1. amorphous In-Ga-Zn oxide (In:Ga:Zn = 1:3:6), Zn atom (bonded to 4 O at 1.89 to 2.05 Å), defect-free, quenched sample 8: r2SCAN (remark: such values missed their lab check; a learned potential made the glass; the sign means little, as η is near 1) ⁶⁷Zn C_Q -18.4 MHz, quadrupole asymmetry parameter η 0.91
2. non-crystalline Ga-Zn oxide of metal composition Ga:Zn = 1:5, Zn atom (bonded to 4 O at 1.84 to 2.46 Å), defect-free, quenched sample 4: r2SCAN (remark: such values missed their lab check; a learned potential made the glass) ⁶⁷Zn C_Q 47.1 MHz, quadrupole asymmetry parameter η 0.47
3. non-crystalline In-Zn oxide of metal composition In:Zn = 1:5, Zn atom (neighbours O at 1.90, 1.92 and 2.12 Å; H at 1.73 Å; nearest metal In at 2.77 Å; 1.73 Å from the defect) at an O vacancy holding one H (charge -1; as H on metal; the missing O was bonded to 1 In and 3 Zn; nearest metals Zn at 1.7 Å, Zn at 1.9 Å, In at 2.1 Å, Zn at 2.6 Å and Zn at 2.9 Å): HSE06 on r²SCAN geometries (remark: such values missed their lab check; a learned potential made the glass; it may ionize in a larger cell; metals trap two of the electrons, and in HSE06 such forms are almost never as stable as charge +1) ⁶⁷Zn C_Q -27.7 MHz, quadrupole asymmetry parameter η 0.62
4. non-crystalline In-Zn oxide of metal composition In:Zn = 1:1, Zn atom (bonded to 4 O; 3.81 Å from the defect) at an O vacancy (charge +2; the missing O was bonded to 1 In and 3 Zn; nearest metals In at 1.9 Å, Zn at 2.2 Å, Zn at 2.6 Å, Zn at 3.0 Å and Zn at 3.3 Å): LAK on r²SCAN geometries (remark: such values missed their lab check; a learned potential made the glass; includes a lasting rearrangement of the glass) ⁶⁷Zn C_Q 38.0 MHz
5. amorphous In-Ga-Zn-O (In:Ga:Zn = 2:1:3), Zn atom (bonded to 4 O; 3.79 Å from the defect) at an O vacancy (charge 0; the missing O was bonded to 1 In, 1 Ga and 2 Zn; nearest metals Zn at 1.6 Å, Zn at 1.6 Å, In at 2.0 Å, Ga at 2.3 Å and Zn at 3.3 Å): r2SCAN (remark: such values missed their lab check; a learned potential made the glass) ⁶⁷Zn C_Q 19.1 MHz, quadrupole asymmetry parameter η 0.89
6. non-crystalline Ga-Zn oxide of metal composition Ga:Zn = 1:2, Zn atom (bonded to 3 O at 1.85 to 1.92 Å), defect-free, quenched sample 5: HSE06 on r²SCAN geometries (remark: such values missed their lab check; a learned potential made the glass) ⁶⁷Zn C_Q 57.6 MHz
7. amorphous In-Ga-Zn-O (In:Ga:Zn = 1:1:4), Zn atom (bonded to 4 O at 1.89 to 2.35 Å), defect-free, quenched sample 6: HSE06 on r²SCAN geometries (remark: such values missed their lab check; a learned potential made the glass) ⁶⁷Zn C_Q 35.5 MHz
8. amorphous In-Ga-Zn-O (In:Ga:Zn = 4:1:1), Zn atom (bonded to 5 O; 3.94 Å from the defect) at interstitial H (charge -1; as H on metal; nearest metals Ga at 1.6 Å, In at 2.0 Å, In at 3.1 Å, In at 3.3 Å and In at 3.4 Å): LAK on r²SCAN geometries (remark: such values missed their lab check; a learned potential made the glass; usually not the lowest form at this charge; includes a lasting rearrangement of the glass) ⁶⁷Zn C_Q 16.6 MHz
9. underdense amorphous InGaZnO4 of density 4.75 g/cm³, Zn atom (bonded to 3 O; to 5 O without the defect; 2.56 Å from the defect) at an O vacancy holding two H (charge 0; as two H on metals; the missing O was bonded to 2 In, 1 Ga and 1 Zn; nearest metals In at 2.0 Å, Ga at 2.3 Å, Zn at 2.6 Å, In at 2.6 Å and Zn at 3.5 Å): HSE06 on r²SCAN geometries (remark: such values missed their lab check; a learned potential made the glass; includes a lasting rearrangement of the glass) ⁶⁷Zn C_Q -46.7 MHz
10. non-crystalline In-Zn oxide of metal composition In:Zn = 1:2, Zn atom (bonded to 5 O; 3.63 Å from the defect) at interstitial H (charge +1; as a hydroxyl; nearest metals Zn at 2.5 Å, In at 2.6 Å, Zn at 2.6 Å, Zn at 2.6 Å and In at 3.0 Å): HSE06 on r²SCAN geometries (remark: such values missed their lab check; a learned potential made the glass; includes a lasting rearrangement of the glass; the sign means little, as η is near 1) ⁶⁷Zn C_Q -12.6 MHz
11. amorphous In-Ga-Zn-O (In:Ga:Zn = 1:3:2), Zn atom (bonded to 5 O; 3.77 Å from the defect) at an O vacancy (charge +2; the missing O was bonded to 2 In, 1 Ga and 1 Zn; nearest metals Zn at 2.2 Å, In at 2.3 Å, In at 2.3 Å, Ga at 2.9 Å and Ga at 3.2 Å): r2SCAN (remark: such values missed their lab check; a learned potential made the glass) ⁶⁷Zn C_Q 25.1 MHz, quadrupole asymmetry parameter η 0.18
12. non-crystalline In-Zn oxide of metal composition In:Zn = 1:3, Zn atom (bonded to 4 O; 3.37 Å from the defect) at interstitial H (charge +1; as a hydroxyl; nearest metals Zn at 2.4 Å, In at 2.5 Å, Zn at 2.5 Å, In at 2.6 Å and Zn at 3.0 Å): HSE06 on r²SCAN geometries (remark: such values missed their lab check; a learned potential made the glass) ⁶⁷Zn C_Q -11.0 MHz
13. amorphous In-Ga-Zn-O (In:Ga:Zn = 1:2:1), Zn atom (bonded to 4 O at 1.96 to 2.17 Å), defect-free, quenched sample 5: HSE06 on r²SCAN geometries (remark: such values missed their lab check; a learned potential made the glass) ⁶⁷Zn C_Q -21.8 MHz
14. amorphous In-Ga-Zn-O (In:Ga:Zn = 5:1:3), Zn atom (bonded to 6 O; to 5 O without the defect; 2.92 Å from the defect) at interstitial H (charge -1; as a hydroxyl; nearest metals Ga at 2.3 Å, Zn at 2.4 Å, In at 2.7 Å, Zn at 2.8 Å and In at 2.9 Å): HSE06 on r²SCAN geometries (remark: such values missed their lab check; a learned potential made the glass; it may ionize in a larger cell; metals trap two of the electrons, and in HSE06 such forms are almost never as stable as charge +1; includes a lasting rearrangement of the glass) ⁶⁷Zn C_Q 15.8 MHz
15. amorphous In-Ga-Zn-O (In:Ga:Zn = 1:1:2), Zn atom (bonded to 4 O; 3.21 Å from the defect) at an O vacancy holding one H (charge -1; as H on metal; the missing O was bonded to 1 In, 1 Ga and 1 Zn; nearest metals Ga at 1.7 Å, In at 2.2 Å, Zn at 2.4 Å, Zn at 3.1 Å and Zn at 3.2 Å): HSE06 on r²SCAN geometries (remark: such values missed their lab check; a learned potential made the glass; it may ionize in a larger cell; metals trap two of the electrons, and in HSE06 such forms are almost never as stable as charge +1) ⁶⁷Zn C_Q -20.4 MHz
16. amorphous Ga-Zn oxide (Ga:Zn = 1:1), Zn atom (with a share of the trapped electrons; neighbours O at 1.93, 2.13 and 2.21 Å; nearest metal Ga at 2.39 Å; 1.84 Å from the defect) at an O vacancy (charge 0; the missing O was bonded to 2 Ga and 1 Zn; nearest metals Ga at 1.4 Å, Zn at 1.8 Å, Ga at 2.0 Å, Zn at 3.1 Å and Zn at 3.2 Å): HSE06 on r²SCAN geometries (remark: such values missed their lab check; a learned potential made the glass) ⁶⁷Zn C_Q 25.8 MHz, quadrupole asymmetry parameter η 0.77
17. non-crystalline In-Zn oxide of metal composition In:Zn = 5:1, Zn atom (bonded to 4 O; 3.98 Å from the defect) at interstitial H (charge -1; as a hydroxyl; nearest metals Zn at 2.2 Å, In at 2.4 Å, In at 2.5 Å, In at 2.7 Å and In at 3.1 Å): r2SCAN (remark: such values missed their lab check; a learned potential made the glass; the structure isn't a minimum in HSE06; it may ionize in a larger cell; metals trap two of the electrons, and in HSE06 such forms are almost never as stable as charge +1; includes a lasting rearrangement of the glass) ⁶⁷Zn C_Q 18.2 MHz, quadrupole asymmetry parameter η 0.36
18. amorphous Ga-Zn oxide (Ga:Zn = 5:1), Zn atom (bonded to 4 O; 3.58 Å from the defect) at an O vacancy with one H 2.8 Å away (charge -1; as H on metal; the missing O was bonded to 3 Ga; the metals nearest to the vacant site are Ga at 1.5 Å, Ga at 1.6 Å, Ga at 2.3 Å, Ga at 2.9 Å and Ga at 3.1 Å): HSE06 on r²SCAN geometries (remark: such values missed their lab check; a learned potential made the glass; metals trap two of the electrons) ⁶⁷Zn C_Q 31.2 MHz
19. amorphous In-Ga-Zn oxide (In:Ga:Zn = 2:3:1), Zn atom (with a share of the trapped electrons; neighbours O at 1.95, 1.96 and 2.34 Å; nearest metal In at 2.53 Å; 0.93 Å from the defect) at an O vacancy with one H 2.9 Å away (charge -1; as H on metal; the missing O was bonded to 2 In and 2 Ga; the metals nearest to the vacant site are Zn at 0.9 Å, In at 2.2 Å, In at 2.4 Å, Ga at 2.6 Å and Zn at 3.4 Å): HSE06 on r²SCAN geometries (remark: such values missed their lab check; a learned potential made the glass; metals trap two of the electrons, and in HSE06 such forms are almost never as stable as charge +1; the sign means little, as η is near 1) ⁶⁷Zn C_Q -33.1 MHz, quadrupole asymmetry parameter η 0.95
20. amorphous In-Ga-Zn-O (In:Ga:Zn = 5:1:6), Zn atom (bonded to 4 O; 3.93 Å from the defect) at an O vacancy holding one H (charge -1; as H on metal; the missing O was bonded to 2 In and 1 Ga; nearest metals Ga at 1.6 Å, In at 1.7 Å, In at 2.4 Å, Zn at 3.3 Å and Zn at 3.7 Å): r2SCAN (remark: such values missed their lab check; a learned potential made the glass; it may ionize in a larger cell; metals trap two of the electrons, and in HSE06 such forms are almost never as stable as charge +1) ⁶⁷Zn C_Q 25.8 MHz, quadrupole asymmetry parameter η 0.82
21. amorphous In-Ga-Zn oxide (In:Ga:Zn = 4:2:3), Zn atom (bonded to 3 O and 1 H; to 4 O without the defect; 1.59 Å from the defect) at an O vacancy holding one H (charge -1; as H on metal; the missing O was bonded to 1 In, 1 Ga and 2 Zn; nearest metals Zn at 1.6 Å, Ga at 1.7 Å, Zn at 2.0 Å, In at 2.6 Å and Zn at 3.2 Å): r2SCAN (remark: such values missed their lab check; a learned potential made the glass; it may ionize in a larger cell; metals trap two of the electrons, and in HSE06 such forms are almost never as stable as charge +1) ⁶⁷Zn C_Q 13.5 MHz, quadrupole asymmetry parameter η 0.55
22. amorphous In-Ga-Zn-O (In:Ga:Zn = 3:2:1), Zn atom (bonded to 4 O at 1.89 to 2.14 Å), defect-free, quenched sample 3: r2SCAN (remark: such values missed their lab check; a learned potential made the glass) ⁶⁷Zn C_Q 27.1 MHz, quadrupole asymmetry parameter η 0.88